Computed values

Calculations on a P vacancy near the Al₂O₃/In-terminated InP(001) interface (4.9 Å into the InP from interface 2, the lower cation-terminated (001) face of InP against Al2O3, at a site bonded to 4 In) with HSE (remark: one site in one model; this method missed its lab check) yield an isotropic part of the 115In hyperfine tensor at the atom with the largest spin, charge state +2 of 1142.9 MHz.
With HSE, we obtain for interstitial H near the interface of HfO2 on In-terminated InAs(001) (1.3 Å into the InAs from interface 1, the upper cation-terminated (001) face of InAs against HfO2, bonded to 1 O at charge +1, bonded to 1 O at charge -1) (remark: one site in one model; this method missed its lab check) an isotropic part of the 115In hyperfine tensor at the atom with the largest spin, charge state 0 of 5526.1 MHz.